Calculated properties

With r²SCAN, we obtain for Nb₂PtAl₃ [#194] a V/N of 16 A^3/atom.
With LAK, we obtain for Cd₅S₂SeTe₂ [#107] a V/N of 27 A^3/atom.
With r²SCAN, we obtain for RbVBr6 [F-43m] (remark: doubtful) a conduction-band effective mass of 1.50 m_e.
With PET-OMat-S (machine-learned potential), we obtain for ZrNbGaC [P-6m2] (P-6m2 order with 33% unlike pairs) a V/N of 16 A^3/atom.